Ru(PhEt)(chd) adsorbed on Ru(10-11) (PhEt: ethylbenzene, chd: 1,3-cyclohexadiene) was studied in r2SCAN+rVV10//rev-vdW-DF2 (remark: the same calculation in rev-vdW-DF2 missed its lab check), where its surface binding energy of the adsorbate, E_b (negative if bound) equals -2.58 eV and its E_f [reference phases: Ru(s), CH₄(g), H₂(g)] equals 14.09 eV.

tBuCOOH adsorbed on TiN(111), with a full layer of NH in the places of the next N (coverage 1.08 per nm², intact) was studied in vdW-DF2 (remark: not checked against measurements; an idealized termination), where its adsorption energy, negative when adsorption is favourable equals -0.48 eV.

SiMe3(NHSiMe3) adsorbed on amorphous Si3N4 with 4.3 NH2 and 4.3 NH per nm² (associative (non-dissociative) adsorption at 0.86 nm⁻²) was studied in ωB97M-V//r2SCAN+rVV10 (remark: not checked against measurements; one small patch, and a learned potential made the glass; the surface is metastable, as it has a lower form), where its adsorption energy, negative when adsorption is favourable equals -0.94 eV.

Within ωB97M-V//r2SCAN+rVV10, hexafluoroacetylacetone (enol) adsorbed on amorphous SiO2 with 4.1 F per nm² (coverage 0.69 per nm², intact) (remark: not checked against measurements; one small patch, and a learned potential made the glass; the surface is metastable, as it has a lower form) is found to have an adsorption energy, negative when adsorption is favourable of -0.90 eV.

SiMe(OMe)3 adsorbed on hydroxylated α-Al2O3(0001), with 15.3 bridging OH per nm² (coverage 0.73 per nm², intact) was studied in r2SCAN+rVV10 (remark: not checked against measurements), where its adsorption energy, negative when adsorption is favourable equals -0.86 eV.

HexSH adsorbed on 4H-SiC(0001), with one OH on each top Si atom (associative (non-dissociative) adsorption at 0.56 nm⁻²) was studied in ωB97M-V//r2SCAN+rVV10 (remark: not checked against measurements; an idealized termination), where its adsorption energy, negative when adsorption is favourable equals -0.66 eV.

Within ωB97M-V//r2SCAN+rVV10, PhSH adsorbed on hydroxylated monoclinic ZrO2(-111), with 4.5 bridging OH per nm² (coverage 0.75 per nm², intact) (remark: not checked against measurements; at best metastable, as a reacted form is lower in r2SCAN+rVV10) is found to have an adsorption energy, negative when adsorption is favourable of -1.19 eV.

NiCp2 adsorbed on Ni-terminated δ-Ni2Si(100) (axes b < a < c) was studied in r2SCAN+rVV10//rev-vdW-DF2 (remark: the same calculation in rev-vdW-DF2 missed its lab check), where its surface binding energy of the adsorbate, E_b (negative if bound) equals -1.61 eV and its E_f [reference phases: Ni(s), CH₄(g), H₂(g)] equals 12.45 eV.

Within rev-vdW-DF2//r2SCAN+rVV10, F₂ on (2×1) Si₀.₅Ge₀.₅(100) with the dimer dangling bonds saturated by chlorine, one Cl per dimer atom (associative (non-dissociative) adsorption at 0.82 nm⁻²) (remark: not checked against measurements; one random arrangement of the alloy; at best metastable, as a reacted form is lower in r2SCAN+rVV10) is found to have an adsorption energy, negative when adsorption is favourable of -0.15 eV.

H2O2 adsorbed on Si(100)-(2×1), with one H on each dimer atom (coverage 0.85 per nm², intact) was studied in HSE06-D3//r2SCAN+rVV10 (remark: not checked against measurements; at best metastable, as a reacted form is lower in r2SCAN+rVV10), where its adsorption energy, negative when adsorption is favourable equals -0.27 eV.

InMe3 adsorbed on a free monolayer of MoS2, with one top S in 16 missing (associative (non-dissociative) adsorption at 0.72 nm⁻²) was studied in r2SCAN+rVV10 (remark: not checked against measurements), where its adsorption energy, negative when adsorption is favourable equals -0.66 eV.

Hf(OiPr)4 adsorbed on hydroxylated monoclinic HfO2(-111), with 2.3 terminal OH and 2.3 bridging OH per nm² (associative (non-dissociative) adsorption at 0.57 nm⁻²) was studied in rev-vdW-DF2//r2SCAN+rVV10 (remark: not checked against measurements; counts from the monomer, though the vapour can be largely dimers), where its adsorption energy, negative when adsorption is favourable equals -3.46 eV.